Calculated properties

Task: estimate the DFT-HSE06 result for the V_Zn–V_O center in wurtzite zinc oxide (P63mc) (charge +2, spin 1, about Cs symmetry, nucleus: O with 3 Zn at 2.00 to 2.01 Å, with the most spin, mean of 2 alike).
Answer: atomic p spin population ρp (PAW sphere) 0.674 electrons

Task: estimate the DFT-HSE06 result for interstitial Ta in beta-Si3N4 (P63/m) (charge +2, spin 3/2, about S6 symmetry, nucleus: N with 3 Si at 1.77 to 1.79 Å and 1 Ta at 2.37 Å, 2.37 Å from the atom with the most spin, mean of 6 alike).
Answer: atomic p spin population ρp (PAW sphere) -0.009 electrons

Q: What does DFT-HSE06 give for W_i in monoclinic hafnium oxide (charge +1, spin 1/2, about C1 symmetry, nucleus: O with 3 Hf at 2.03 to 2.12 Å, 2.93 Å from the atom with the most spin)?
A: The atomic p spin population ρp (PAW sphere) is 0.018 electrons.

Task: estimate the DFT-HSE06 result for C on Si's site next to interstitial Cu in alpha-quartz SiO2 (P3221) (charge 0, spin 1/2, about C2 symmetry, nucleus: O with 1 Si at 1.58 Å and 1 Cu at 1.78 Å, 1.78 Å from the atom with the most spin, mean of 2 alike).
Answer: atomic p spin population ρp (PAW sphere) 0.058 electrons

Q: What does DFT-HSE06 give for the V_Ga–Al_Ga center in IGZO (P2/m) (Ga and Zn ordered in rows, charge -2, spin 1/2, about Cs symmetry, nucleus: O with 1 Al at 1.83 Å and 2 Zn at 2.08 Å, with the most spin)?
A: The atomic p spin population ρp (PAW sphere) is 0.640 electrons.

Task: estimate the DFT-HSE06 result for N_i in α-alumina (R-3c) (charge 0, spin 1/2, about C1 symmetry, nucleus: N with 1 O at 1.31 Å and 3 Al at 1.87 to 2.04 Å, part of the defect and with the most spin).
Answer: atomic p spin population ρp (PAW sphere) 0.330 electrons

Task: estimate the DFT-HSE06 result for the V_In–Sn_In center in bixbyite indium oxide (charge -1, spin 1/2, on the In site with 6 O at a mean 2.18 Å and the In site with 6 O at a mean 2.19 Å, about C1 symmetry, nucleus: O with 4 In at 2.17 to 2.26 Å, 2.73 Å from the atom with the most spin) (remark: this charge is never the stable one).
Answer: atomic p spin population ρp (PAW sphere) 0.044 electrons

Task: estimate the DFT-HSE06 result for B_i in boron nitride (F-43m) (charge +2, spin 1/2, about C3v symmetry, nucleus: N with 4 B at 1.54 to 1.58 Å, 3.54 Å from the atom with the most spin, mean of 3 alike) (remark: this charge is never the stable one).
Answer: atomic p spin population ρp (PAW sphere) 0.002 electrons

Task: estimate the DFT-HSE06 result for Cr on Ga's site in β-Ga2O3 (C2/m) (charge 0, spin 3/2, on the Ga site with 6 O at a mean 2.00 Å, about Cs symmetry, nucleus: O with 2 Ga at 1.83 Å and 1 Cr at 1.96 Å, 1.96 Å from the atom with the most spin).
Answer: atomic p spin population ρp (PAW sphere) 0.006 electrons

Task: estimate the DFT-HSE06 result for Al_N in wurtzite aluminum nitride (charge +3, spin 1/2, about C1 symmetry, nucleus: N with 4 Al at 1.83 to 1.93 Å, 2.82 Å from the atom with the most spin) (remark: this charge is never the stable one).
Answer: atomic p spin population ρp (PAW sphere) 0.033 electrons

Q: What does DFT-HSE06 give for the H_i–N_O center in rutile germanium dioxide (charge +1, spin 1/2, about Cs symmetry, nucleus: O with 3 Ge at 1.89 to 1.92 Å and 1 H at 2.14 Å, 2.67 Å from the atom with the most spin, mean of 2 alike)?
A: The atomic p spin population ρp (PAW sphere) is 0.016 electrons.

Q: What does DFT-HSE06 give for Cu_Ti in anatase titanium dioxide (charge +2, spin 5/2, about Cs symmetry, nucleus: O with 3 Ti at 1.91 to 2.01 Å, 3.78 Å from the atom with the most spin, mean of 2 alike) (remark: a lower, rearranged state exists)?
A: The atomic p spin population ρp (PAW sphere) is 0.036 electrons.

Q: What does DFT-HSE06 give for the H_i–Fe_Ga center in wurtzite gallium nitride (charge +1, spin 5/2, about C3v symmetry, nucleus: N with 4 Ga at 2.01 to 2.08 Å and 1 Fe at 2.21 Å, 2.21 Å from the atom with the most spin)?
A: The atomic p spin population ρp (PAW sphere) is 0.093 electrons.

Q: What does DFT-HSE06 give for the V_Zr–V_O center in monoclinic zirconia (P21/c) (charge -1, spin 1/2, on the O site with 3 Zr at a mean 2.09 Å, about C1 symmetry, nucleus: O with 3 Zr at 2.06 to 2.17 Å, 2.6 Å from the atom with the most spin) (remark: this charge is never the stable one)?
A: The atomic p spin population ρp (PAW sphere) is 0.038 electrons.

Q: What does DFT-HSE06 give for N_i in HZO (Pc) (polar orthorhombic phase, Hf and Zr in alternate (001) planes, charge 0, spin 1/2, about C1 symmetry, nucleus: N with 1 O at 1.34 Å, 1 Hf at 2.11 Å and 2 Zr at 2.12 to 2.89 Å, part of the defect and with the most spin)?
A: The atomic p spin population ρp (PAW sphere) is 0.477 electrons.